zinc-blende AlAs (F-43m), W_i / HSE06 hybrid DFT / d_NN(W–Al) at q = +3 2.68 Å / d_NN(W–Al) at q = +2 2.56 Å / d_NN(W–Al) at q = +1 2.54 Å / d_NN(W–Al) at q = 0 2.53 Å